Simulation summary

When the neutral Fr vacancy in Fr2HCl (R-3m, No. 166) (cell size N_atoms = 28) is calculated with PBEsol, the net spin moment of the cell is 1 μB and the largest spin moment on one atom is 0.180 μB.
We ran r2SCAN+D3(BJ) on a neutral Ca vacancy in CaMg2S3 (P-3m1) (24-atom cell) (remark: doubtful: the moment doesn't fit the electron count, so bands are partly filled on this k-mesh) and found that its net spin moment of the cell is 1.876 μB and its largest spin moment on one atom is 0.153 μB.
When a neutral Ga vacancy (next to 1 Ga and 3 Se) in Ga2TeSe (P-6m2) (32-atom cell) is calculated with rev-vdW-DF2 (remark: doubtful: the moment doesn't fit the electron count, so bands are partly filled on this k-mesh), the net spin moment of the cell is 0.516 μB and the largest spin moment on one atom is 0.029 μB.
When F substituting for O in Al2CO (I-42d) (1 in 8) is calculated with PBEsol (remark: doubtful), the net spin moment of the cell is 0.183 μB and the largest spin moment on one atom is 0.004 μB.
When the neutral C vacancy in MgMnC2O6 (R-3, No. 148) (cell size N_atoms = 40) is calculated with PBEsol, the net spin moment of the cell is 16 μB and the largest spin moment on one atom is 4.154 μB.
When the neutral Na vacancy (4-fold site) in Na4AuCoO5 (Cmcm, No. 63) (cell size N_atoms = 44) is calculated with r2SCAN, the net spin moment of the cell is 17 μB and the largest spin moment on one atom is 2.941 μB.
We ran r2SCAN on a Cd substitutional on In (site 1 of 2) in In2AlAs3 (P63mc, No. 186) (substitution level 1/16) (remark: doubtful: the moment doesn't fit the electron count, so bands are partly filled on this k-mesh) and found that its net spin moment of the cell is 0.546 μB and its largest spin moment on one atom is 0.068 μB.
We ran SOGGA on the neutral Sr vacancy in SrCaSi (F-43m, No. 216) (cell size N_atoms = 24) (remark: doubtful: the moment doesn't fit the electron count, so bands are partly filled on this k-mesh) and found that its net spin moment of the cell is 1.569 μB and its largest spin moment on one atom is 0.070 μB.
When a Si substitutional on Pt in L10 PtMn (substitution level 1/16) is calculated with PBEsol, the net spin moment of the cell is 0.000 μB.
We ran PBEsol on a Na substitutional on In in CdIn2O4 (I41/amd, No. 141) (substitution level 1/8) and found that its net spin moment of the cell is 2 μB and its largest spin moment on one atom is 0.239 μB.
When a Sb substitutional on Sn (site 3 of 3) in TiSn3S6Se2 (P3m1, No. 156) (substitution level 1/12) is calculated with HSE06+D3(BJ) (remark: doubtful), the net spin moment of the cell is 0.457 μB and the largest spin moment on one atom is 0.100 μB.
We ran PBEsol on P substituting for S (5-fold site) in CsLiMgS2 (C2/m) (1 in 12) and found that its net spin moment of the cell is 1 μB and its largest spin moment on one atom is 0.464 μB.